| crystal | system | method | remark | 1-standard-deviation spread of the O 1s XPS chemical shift over 32 sites [eV] |
|---|---|---|---|---|
| amorphous InGaZnO4 of low density (5.53 g/cm³) | hydroxyl's O at interstitial H (charge +1) | LAK ΔSCF on r2SCAN geometries | a learned potential made the glass; some sites aren't minima in HSE06; some sites include a lasting rearrangement of the glass | 0.45 |